{"compound": "TaWCN", "space_group": "Pmm2", "method": "PBEsol", "density of states within about 0.2 eV of the Fermi energy [states/eV per atom]": 0.085, "VRH shear modulus G [GPa]": 273.1, "aggregate Young's modulus Y (VRH) [GPa]": 662.0, "Drude ħω_p (rms average over x, y and z) [eV]": 1.939, "(ρλ)_avg over directions [10⁻¹⁶ Ω m²]": 59.26, "Poisson's ratio (Voigt–Reuss–Hill average)": 0.212}
{"compound": "GaIr2YCa", "space_group": "Imm2", "method": "HSE06", "density of states within about 0.2 eV of the Fermi energy [states/eV per atom]": 0.425, "VRH shear modulus G [GPa]": 45.53, "aggregate Young's modulus Y (VRH) [GPa]": 120.6, "Poisson's ratio (Voigt–Reuss–Hill average)": 0.325, "polycrystalline longitudinal sound velocity [km/s]": 4.271, "polycrystalline shear wave velocity [km/s]": 2.176}